First-principles data

r2SCAN run on La3MnAl3Ge2 (P-62m) finished: electric field gradient (EFG) Vzz at germanium nuclei = -12.4 ×10²¹ V/m², Ge quadrupolar asymmetry parameter ηQ = 0.00, Ge quadrupolar coupling constant CQ (absolute value) = 58.7 MHz, highest nuclear quadrupole resonance frequency of germanium = 9.79 MHz
HSE06 run on Ba3ScTi2O9 (P-3m1) finished: calculated E_gap = 0.00 eV
r2SCAN run on Sc5Zn2Te (I4/mcm) finished: net magnetization = 0.18 μB per atom
r2SCAN run on La2Pt3InAl4 (P-4m2) finished: 5d-projected local density of states at the Fermi level per eV per lanthanum atom = 0.90, 4f-projected local density of states at the Fermi level per eV per lanthanum atom = 0.083, 5d-projected local density of states at the Fermi level per eV per platinum atom = 0.26, 5s-projected local density of states at the Fermi level per eV per indium atom = 0.022, 5p-projected local density of states at the Fermi level per eV per indium atom = 0.29, 3p-projected local density of states at the Fermi level per eV per aluminum atom = 0.51
r²SCAN+U run on Ba6Co5O15 (P1) finished: mean Ba Bader volume = 22.7 Å³, mean Co Bader volume = 7.4 Å³, mean O Bader volume = 12.9 Å³
r2SCAN run on CeGdO2S (P3m1) finished: effective mass of electrons = 4.20 mₑ
r²SCAN+rVV10 run on Ga2Te2Se (Cc) finished: E above hull = 30 meV per atom, cohesive energy per atom = 3.22 eV per atom, volumetric mass density = 5.36 g/cm3, energy of formation including the spin-orbit interaction = -0.456 eV per atom
r²SCAN+rVV10 run on Zr4PTe4 (C2/m) finished: elastic stiffness C44 = 37.2 GPa, elastic stiffness C55 = 41.6 GPa, elastic stiffness C66 = 54.3 GPa, elastic stiffness C15 = -1.4 GPa, elastic stiffness C25 = -9.8 GPa, elastic stiffness C35 = 20.8 GPa